1. an extra Ga atom in porous organosilicate glass (SiCOH) with two methyl groups to three Si, charge 0, mean over cells' lowest sites: r²SCAN (remark: this method missed its lab check; the glass is a bond-switching model) nearest-neighbour distance from Ga 2.76 Å